When Pr2Fe2O3Se2 (space group I4/mmm) is calculated with v2-sregTM, the D(E) averaged from about 0.2 eV below to about 0.2 eV above E_F is 0.787 states/eV per atom, the spin polarization near E_F is 76.99 % and the max. atomic spin moment m_s is 3.132 μB.
We ran DFT-PBEsol on Y3CoO (space group P4/mbm) and found that its D(E) averaged from about 0.2 eV below to about 0.2 eV above E_F is 0.840 states/eV per atom, its VRH shear modulus G is 43.92 GPa, its Hill Young's modulus E_H is 114.3 GPa, its elastic constant C11 is 152.0 GPa, its elastic constant C12 is 59.68 GPa and its elastic constant C13 is 67.90 GPa.
When FeAu8 (space group I4/mmm, No. 139) is calculated with DFT-PBEsol, the D(E) averaged from about 0.2 eV below to about 0.2 eV above E_F is 0.701 states/eV per atom, the spin polarization near E_F is -61.15 % and the max. atomic spin moment m_s is 3.080 μB.
We ran DFT (LDA) on HfZrCo2Zn2 (space group Amm2, No. 38) and found that its D(E) averaged from about 0.2 eV below to about 0.2 eV above E_F is 0.564 states/eV per atom.
When Sc2ZrPd (space group P4/mmm, No. 123) is calculated with DFT (r2SCAN), the D(E) averaged from about 0.2 eV below to about 0.2 eV above E_F is 1.064 states/eV per atom, the mean Fermi velocity ⟨v_F⟩ is 3.093 10⁵ m/s, the VRH shear modulus G is 39.42 GPa, the Hill Young's modulus E_H is 102.9 GPa, the elastic constant C11 is 156.3 GPa and the elastic constant C12 is 58.58 GPa.
When TiW2Al6 (space group C222, No. 21) (external pressure of 12 GPa) is calculated with DFT-PBEsol, the D(E) averaged from about 0.2 eV below to about 0.2 eV above E_F is 0.770 states/eV per atom.
When MgLu3Rh3Cu2 (space group Amm2, No. 38) is calculated with OFR2, the D(E) averaged from about 0.2 eV below to about 0.2 eV above E_F is 0.420 states/eV per atom.
When Ga4P3N (space group Pm-3m) (on the lattice of Ga4As3N) is calculated with BEEF-vdW (remark: doubtful), the D(E) averaged from about 0.2 eV below to about 0.2 eV above E_F is 0.602 states/eV per atom.
When MgPd4Ag4 (space group I4/mmm, No. 139) (-1.5% (110) biaxial strain) is calculated with mTASK, the D(E) averaged from about 0.2 eV below to about 0.2 eV above E_F is 0.285 states/eV per atom.
We ran DFT-PBEsol on IrMo4Al5 (space group P4/mmm, No. 123) and found that its D(E) averaged from about 0.2 eV below to about 0.2 eV above E_F is 0.614 states/eV per atom, its elastic constant C11 is 364.6 GPa, its elastic constant C12 is 93.37 GPa, its elastic constant C13 is 140.0 GPa, its elastic constant C33 is 270.9 GPa and its elastic constant C44 is 90.93 GPa.
We ran DFT (LDA) on Sc3CoGa3Ge2 (space group P-62m, No. 189) and found that its D(E) averaged from about 0.2 eV below to about 0.2 eV above E_F is 0.305 states/eV per atom.
We ran DFT-PBEsol on Ag7Zn3 (space group C2/m, No. 12) (-3% biaxial (001) strain at constant perpendicular cell length) and found that its D(E) averaged from about 0.2 eV below to about 0.2 eV above E_F is 0.238 states/eV per atom, its strain-induced change in total energy is 24.93 meV atom⁻¹ and its average in-plane stress (tensile positive) is -9.192 GPa.